Calculated properties

## an extra C atom in amorphous Al60Ti40, mean over cells
r²SCAN on a learned potential's geometries results
remark: a learned potential made the glass; too high, as those sites weren't relaxed in DFT
median energy of its other sites above the most stable: 1.63 eV

## C_i defect near the interface of nitrided SiO2 on the (11-20) face of 4H-SiC, 2.3 Å into the 4H-SiC from interface 2, bonded to 1 C + 1 N + 1 Si at charge +2, bonded to 4 Si at charge -1, Fermi level at the VBM of 4H-SiC, against graphite
HSE06 results
remark: one site in one model; its depth differs with its charge; not checked against measurements
formation energy (charge +2): 3.44 eV

## amorphous mixed oxide of indium, gallium and zinc in the atomic proportions 1:3:6, H atom (of a hydroxyl; nearest O at 0.967 and 2.54 Å; its O has Zn at 2.02 Å (which has 4 O), Ga at 2.10 Å (5 O), Zn at 2.28 Å (3 O)) at interstitial H (charge -1; as a hydroxyl; nearest metals Zn at 2.3 Å, Zn at 2.5 Å, Ga at 2.6 Å, Ga at 2.6 Å and Zn at 2.7 Å)
r²SCAN results
remark: such values missed their lab check, which had only other elements; a learned potential made the glass; it may ionize in a larger cell; metals trap two of the electrons, and in HSE06 such forms are almost never as stable as charge +1
quadrupole coupling C_Q of ²H: 0.300 MHz
field-gradient asymmetry η: 0.01

## a 4-atom Sb cluster on bare TaC(100), unreacted with the surface
r²SCAN+rVV10 results
remark: this method missed its lab check
energy of the heaped or upright form less the flat-lying form: 0.88 eV

## TiTaN2 [I4_1/amd, tetragonal], silver atom occupying a tantalum lattice site, ordered alloy
RPBE on r²SCAN geometries results
remark: not checked against measurements
solution energy (against bulk Ag and bulk Ta): 4.11 eV

## NiAl (nickel monoaluminide) [Pm-3m, cubic], H-O pair (interstitial H and O off-centre on a vacant Ni site), structure type: CsCl, supercell size: 108 sites
r²SCAN results
H-O distance (in the most stable configuration found): 2.43 Å

## TiN(100) (clean surface), Si atom (in C3H10NSi; bonded to N and 3 C) of the adsorbed product of the step SiMe3(NHSiMe3) → SiMe3* + NHSiMe3*, surface coverage 0.86 nm⁻²
RPBE ΔSCF on r²SCAN+rVV10 geometries results
remark: its lab check passed, but had no case like this; the program warned about the relaxation's electronic state; the product may have lower forms; the hole is probably overscreened in this small cell
core-level Si 2p3/2 binding energy (from the Fermi level, calibrated to one measured line): 101.23 eV

## w-aluminium nitride, silver atom occupying an aluminum lattice site, charge +1, spin 3/2, about C3v symmetry, nucleus: N with 4 Al at 1.87 to 1.90 Å, 4.8 Å from the atom with the most spin, mean of 6 alike
PBEsol on HSE06 geometries results
isotropic ¹⁴N hyperfine coupling a: 0.59 MHz
axial ¹⁴N hyperfine coupling b (A∥ = a + 2b): 0.78 MHz
quadrupole coupling eQVzz/h of ¹⁴N: -0.08 MHz
net spin on the atom (in its Voronoi cell): 0.043 electrons

## inward diffusion of F at the Co/Si-terminated CoSi2(110) surface, the most weakly bound atom of an adsorbed layer of 4.9 F atoms/nm² (4 per cell), with the others left on the surface, from its most stable site up to 2.15 Å deep to that 2.15 to 4.3 Å deep
rev-vdW-DF2 + harmonic transition-state theory results
remark: not checked against measurements; metastable, as a structure with a displaced host atom lies over 1 eV lower
log10 of the rate constant in s⁻¹ (200 °C): 8.4
log10 of the rate constant in s⁻¹ (300 °C): 9.2
log10 of the rate constant in s⁻¹ (400 °C): 9.8

## the reaction cyclo[C(CHO)CHCHCHCH]* → cyclo[C(CO)CHCHCHCH]* + H* on Ir(100)
harmonic transition-state theory on rev-vdW-DF2 results
remark: this method missed its lab check on barriers
log10 of the forward rate constant in s⁻¹ (200 °C): 7.3
log10 of the forward rate constant in s⁻¹ (300 °C): 8.3
log10 of the forward rate constant in s⁻¹ (400 °C): 9.0
log10 of the backward rate constant in s⁻¹ (300 °C, per site at unit coverages): 5.1

## NH2 adsorbed on α-cristobalite SiO2(101) with 4.9 Cl per nm², coverage 0.61 per nm², reacted: its N on 1 Si, Cl came loose from the slab, and in the surface 1 Si-Cl bond opened
r²SCAN+rVV10 results
remark: not checked against measurements; other products may be lower
reactive adsorption energy from the gas (negative if exothermic): -0.77 eV

## the reaction SiH3CH3* → SiH2CH3* + H* on Si-terminated NbSi2(10-12) precovered with 5.2 I per nm², 1.53 nm² cell
r²SCAN+rVV10//rev-vdW-DF2 results
remark: the same calculation in rev-vdW-DF2 missed its lab check on clean surfaces' barriers; the surface itself rearranges; the layer rearranges into a higher form than its reference, and a lower one may exist; it binds differently on the clean surface
energy of the transition state less that on the clean surface, both relative to the gas: 0.48 eV

## hexagonal lanthanum sesquioxide [P-3m1, trigonal], zirconium atom occupying a lanthanum lattice site adjacent to a hafnium atom occupying a lanthanum lattice site, charge +1, spin 1/2, about Cs symmetry, nucleus: O with 1 Zr at 2.05 Å and 3 La at 2.44 to 2.80 Å, part of the defect, 2.05 Å from the atom with the most spin
DD-PBE0 on HSE06 geometries results
remark: this charge is never the stable one
isotropic ¹⁷O hyperfine coupling a: -10.7 MHz
axial ¹⁷O hyperfine coupling b (A∥ = a + 2b): -1.46 MHz
quadrupole coupling eQVzz/h of ¹⁷O: 0.82 MHz
net spin on the atom (in its Voronoi cell): 0.013 electrons

## (CH3)2NNH2(ads) → CH3N(CH2)NH2(ads) + H(ads) on Mo(110) at a CH2CHCH2 precoverage of 2.7 nm⁻², 1.12 nm² surface supercell
RPBE//rev-vdW-DF2 results
activation barrier from the adsorbed reactant: 0.90 eV
energy of the transition state less that on the clean surface, both relative to the gas: 0.92 eV

## amorphous Ga-Zn-O with Ga:Zn = 1:1, Zn atom (bonded to 4 O; 3.96 Å from the defect) (the lower in shift of 2 such) at an O vacancy holding one H (charge +1; as H on metal; the missing O was bonded to 3 Ga; nearest metals Ga at 1.9 Å, Ga at 2.4 Å, Ga at 2.8 Å, Zn at 2.9 Å and Zn at 3.4 Å)
r²SCAN results
remark: not checked against measurements; a learned potential made the glass; without the cell's charged background, about 0.2 eV higher per unit of positive charge; with the core hole its sign may differ
initial-state Zn 1s binding-energy shift (relative to its element's mean in the defect-free film): -0.08 eV
initial-state Zn 1s binding-energy shift (relative to the same atom without the defect): 0.02 eV

## (111) BaTiO3/BaZrO3 perovskite SL, 1 and 1 cation planes in turn, stress-free, space group Fm-3m
LDA results
remark: not checked against measurements
theoretical band gap: 2.4 eV